{"compound": "Sr2ScZrO6", "space_group": "P21/c", "system": "(010) surface, 5.8 Å film", "method": "DFT (PBEsol)", "workfunction [eV]": 5.64}
{"compound": "ZnAuPdMg", "system": "(110)-oriented slab, ≈13 Å thick, Au → Pt substitution at the outermost Au sites", "method": "DFT (PBEsol)", "workfunction [eV]": 4.37}
{"compound": "WNb", "space_group": "P4/nmm", "system": "(001) face, 12.9 Å thick film", "method": "DFT-LDA", "workfunction [eV]": 4.12}
{"compound": "InPd8", "system": "(110)-oriented slab, ≈12-Å-thick layer, film plane {100} in the underlying cubic frame", "method": "optB88-vdW", "workfunction [eV]": 5.19}
{"compound": "In3Sc2Sr", "space_group": "P4/mmm", "system": "(101) face, 10.4 Å thick film", "method": "r2SCAN meta-GGA", "workfunction [eV]": 3.38}
{"compound": "ScCaSe2", "space_group": "P4/nmm", "system": "(100) face, 9.9 Å thick film", "method": "r2SCAN meta-GGA", "workfunction [eV]": 2.69}
{"compound": "Ga5Cu2Ba", "space_group": "Immm", "system": "(010) face, 14.2 Å thick film", "method": "r2SCAN meta-GGA", "workfunction [eV]": 3.93}
{"compound": "HoPtSi", "space_group": "Pnma", "system": "(100) surface, 3.5 Å film", "method": "DFT (PBEsol)", "workfunction [eV]": 2.64}